Computed values

Task: estimate the r²SCAN+rVV10 result for the reaction Ru(cymene)(chd) → C16H21Ru* + H* (by C-H scission; Ru(cymene)(chd) = (1,3-cyclohexadiene)(p-cymene)ruthenium) on bare ruthenium(0001) (1.01 nm² surface unit cell) (remark: this method missed its lab check on barriers; a higher saddle may lie on the way; crowded by its periodic images).
Answer: TS energy relative to separated reactants -2.37 eV

Task: estimate the rev-vdW-DF2//r²SCAN+rVV10 result for the reaction Cl* + Si2H6 → H* + SiH2(SiH3)Cl on Si(100)-2×1:Cl, with a single Cl on every dimer atom (1.18 nm² surface unit cell) (remark: r2SCAN+rVV10 missed its lab check on barriers).
Answer: TS energy relative to separated reactants 1.23 eV

Q: What does r²SCAN+rVV10 give for the reaction [C4H9S]* + Ru(EtCp)2 → EtCp* + [C4H9S]Ru(EtCp) (Ru(EtCp)2 = bis(ethylcyclopentadienyl)ruthenium) at a full inhibitor layer of butanethiol (bound by BuSH → C4H9S* + ½ H2; 5.9 per nm²) on bare molybdenum(110) (1.54 nm² surface unit cell) (remark: not checked against measurements; a structure isn't fully relaxed; an inhibitor lifts off the surface, over an unknown barrier; from a constrained structure, not a true saddle)?
A: The TS energy relative to separated reactants is 8.75 eV and the barrier height measured from the adsorbed state is 9.27 eV.

Task: estimate the optB88-vdW//r²SCAN+rVV10 result for the reaction [C6H4N3]* + MoCl5 → Cl* + [C6H4N3]MoCl4 at a full inhibitor layer of benzotriazole (bound by benzotriazole + OH* → C6H4N3* + H2O; 3.6 per nm²), less one molecule per cell, on amorphous Al2O3 with 7.2×10¹⁴ OH/cm² (1.11 nm² surface unit cell) (remark: not checked against measurements; from a constrained structure, not a true saddle; one patch of a glass that a learned potential made; the slab has a lower form; the true top may be higher).
Answer: TS energy relative to separated reactants -0.11 eV and barrier height measured from the adsorbed state 1.53 eV